ωB97M-V/SMD//B3LYP-D4 predicts that the Hf-O cleavage reaction in the wet etch of Hf silicate by aqueous HF₂⁻ (model cluster Hf(OH)₃-OSi(OH)₃) (3 further explicit waters, etchant at 1 mol/L, a path on which the metal first binds the new group) (remark: this method missed its lab check; includes the metal's uptake of water; the metal may hold too few waters; forms with a further bridge, which can be much lower, were left out) has an electronic energy of the second transition state relative to the separated reactants (Hf-F forms) of -168.2 kJ/mol.
ωB97M-V/SMD//B3LYP-D4 predicts that the splitting of Si(GeH₃)₂(OH)-GeH₃ (model cluster for SiGe) at its Si–Ge bond by the OH⁻ anion together with the N(CH₃)₄⁺ cation in aqueous medium (3 further explicit waters, etchant at 1 mol/L, its parts already together, associative path) (remark: this method missed its lab check; the vibrations don't confirm a saddle) has an electronic energy of the second transition state relative to the separated reactants (Si-Ge breaks) of -73.8 kJ/mol.
ωB97M-V/SMD//B3LYP-D4 gives the reaction in water in which H₂O₂, acting with the F⁻ anion, oxidizes the Ge–Si bond of Ge(SiH₃)₂(OH)-SiH₃ (a molecular model of SiGe) (3 further explicit waters, etchant at 1 mol/L, its parts already together, multistep oxidation) (remark: this method missed its lab check; no saddle was found, so a constrained structure stands in for it) an electronic energy of the second transition state relative to the separated reactants (Ge-Si breaks) of -24.5 kJ/mol and an electronic energy of the third transition state relative to the separated reactants (Si-O forms and H transfer) of -22.7 kJ/mol.
ωB97M-V/SMD//B3LYP-D4 gives Si-C bond oxidation in Si(OH)F₂-CH₃ (cluster model of a low-k organosilicate) by peracetic acid, aqueous phase (3 further explicit waters, etchant at 1 mol/L, multistep oxidation) (remark: this method missed its lab check; probably too high, as this functional overestimates saddles with a long O-O bond) an electronic energy of the second transition state relative to the separated reactants (C-O forms, Si-C breaks and O-O breaks) of 77.6 kJ/mol.